Al2 Ga1 In9 N12 (P31m, #157) was studied in BLYP, where its alloy formation enthalpy from the P3m1 parent compounds In$_{3}$AlN$_{4}$ and In$_{3}$GaN$_{4}$ equals -2.057 meV/atom.